Computed values

trigonal Hf₃S₂Se₃Te [P3m1, no. 156] by r²SCAN-L (remark: doubtful: it includes the strain energy of another functional's geometry) -> ΔH_f -1.47 eV/atom